{"compound": "the gas-phase reaction WH2Cp2 → WHCp2 + H", "method": "ωB97M(2)//PBE0-D3(BJ)", "remark": "not checked against measurements", "enthalpy of reaction at 298 K [kJ/mol]": 318.4}
{"compound": "metathesis reaction TaF₅ + Al(C₂H₅)₃ → Ta(C₂H₅)F₄ + Al(C₂H₅)₂F in the gas phase", "method": "r²SCAN-D4//ωB97X-D3(BJ)", "remark": "not checked against measurements", "ΔH_rxn at 298 K [kJ/mol]": -40.3}
{"compound": "the gas-phase reaction MoOCl4 + cyclo[OSiH2OSiH2OSiH2OSiH2] → MoO(OSiH2OSiH2OSiH2OSiH2Cl)Cl3", "system": "second reactant: a molecular model of a siloxane ring of four Si; surface modeled: silica", "method": "PW6B95-D3(BJ)//ωB97X-D3(BJ)", "remark": "not checked against measurements; the new group bends back onto the metal, which a surface may not allow", "ΔH_rxn at 298 K [kJ/mol]": -44.3}
{"compound": "the gas-phase reaction CH3CH(CH3)CHC(CH3)CH3 → Hdmpd + H2", "system": "Hdmpd: 2,4-dimethyl-1,3-pentadiene", "method": "ωB97M(2)//PBE0-D3(BJ)", "remark": "not checked against measurements", "enthalpy of reaction at 298 K [kJ/mol]": 120.1}
{"compound": "gas-phase reaction Zr(N(CH3)2)4 + Si(OH)(NH2)3 → Zr(OSi(NH2)3)(N(CH3)2)3 + HN(CH3)2", "system": "second reactant: a molecular model of a silanol on nitride; surface modeled: silicon nitride", "method": "ωB97M-V//ωB97X-D3(BJ)", "remark": "not checked against measurements; the new group bends back onto the metal, which a surface may not allow", "ΔH_rxn at 298 K [kJ/mol]": -93.1, "reaction Gibbs energy ΔrG at 100 °C and 1 bar [kJ/mol]": -83.1, "reaction Gibbs energy ΔrG at 200 °C and 1 bar [kJ/mol]": -80.4, "reaction Gibbs energy ΔrG at 300 °C and 1 bar [kJ/mol]": -77.6, "reaction Gibbs energy ΔrG at 400 °C and 1 bar [kJ/mol]": -74.8}
{"compound": "gas-phase reaction Hf(CH3O)(MeCp)2(CH3) + B(OH)(OSiH3)2 → Hf(OB(OSiH3)2)(MeCp)2(CH3) + CH3OH", "system": "second reactant: a molecular model of boron's hydroxyl; surface modeled: silica", "method": "PW6B95-D3(BJ)//ωB97X-D3(BJ)", "remark": "not checked against measurements", "ΔH_rxn at 298 K [kJ/mol]": -24.9}
{"compound": "gas-phase protolysis NiCp2 + N2H4 → Ni(NH2NH)Cp + CpH", "method": "ωB97M-V//ωB97X-D3(BJ)", "remark": "this method missed its lab check on transition metals' reaction enthalpies", "ΔH_rxn at 298 K [kJ/mol]": 104.9, "reaction Gibbs energy ΔrG at 100 °C and 1 bar [kJ/mol]": 98.9, "reaction Gibbs energy ΔrG at 200 °C and 1 bar [kJ/mol]": 97.3, "reaction Gibbs energy ΔrG at 300 °C and 1 bar [kJ/mol]": 95.7, "reaction Gibbs energy ΔrG at 400 °C and 1 bar [kJ/mol]": 94.1}
{"compound": "gas-phase reaction Al(CH3CH(CH2)CH3)2Cp → Al(CH3CH(CH2)CH3)Cp + CH3CH(CH2)CH3", "method": "optB88-vdW//PBE0-D3(BJ)", "remark": "not checked against measurements", "enthalpy of reaction at 298 K [kJ/mol]": 287.8}
{"compound": "gas-phase reaction SiH2(CH3)2 → Si(CH3)2 + H2", "method": "ωB97M(2)//PBE0-D3(BJ)", "remark": "not checked against measurements", "enthalpy of reaction at 298 K [kJ/mol]": 235.1}
{"compound": "the gas-phase reaction AsH2(tBu) + H2O → AsH2(OH) + isobutane", "method": "r²SCAN-D4//PBE0-D3(BJ)", "remark": "not checked against measurements", "enthalpy of reaction at 298 K [kJ/mol]": 4.5}
{"compound": "gas-phase reaction RhF5 → RhF4 + F", "method": "ωB97M-V//PBE0-D3(BJ)", "remark": "not checked against measurements", "enthalpy of reaction at 298 K [kJ/mol]": 137.2}
{"compound": "gas-phase reaction BCl2(OMe) → BHCl2 + HCHO", "method": "r²SCAN-D4//PBE0-D3(BJ)", "remark": "not checked against measurements", "enthalpy of reaction at 298 K [kJ/mol]": 230.5}
{"compound": "the gas-phase abstraction HfCl4 + CH3 → HfCl3 + CH3Cl", "method": "ωB97M-V//ωB97X-D3(BJ)", "remark": "this method missed its lab check on transition metals' reaction enthalpies; strong spin-orbit coupling is left out", "ΔH_rxn at 298 K [kJ/mol]": 142.8, "reaction Gibbs energy ΔrG at 100 °C and 1 bar [kJ/mol]": 136.2, "reaction Gibbs energy ΔrG at 200 °C and 1 bar [kJ/mol]": 135.0, "reaction Gibbs energy ΔrG at 300 °C and 1 bar [kJ/mol]": 134.1, "reaction Gibbs energy ΔrG at 400 °C and 1 bar [kJ/mol]": 133.5}
{"compound": "gas-phase reaction Zn(iPr-amd)2 + H2O → Zn(OH)(iPr-amd) + HiPr-amd", "system": "iPr-amd: N,N'-diisopropylacetamidinato", "method": "ωB97M(2)//PBE0-D3(BJ)", "remark": "not checked against measurements", "enthalpy of reaction at 298 K [kJ/mol]": 53.0}
{"compound": "the gas-phase reaction CH2CNH → CH2CN + H", "method": "rev-vdW-DF2//PBE0-D3(BJ)", "enthalpy of reaction at 298 K [kJ/mol]": 308.2}
{"compound": "gas-phase reaction Sb(NMe2)3 + NH3 → Sb(NH2)(NMe2)2 + HNMe2", "method": "r²SCAN-D4//PBE0-D3(BJ)", "remark": "not checked against measurements", "enthalpy of reaction at 298 K [kJ/mol]": 5.8}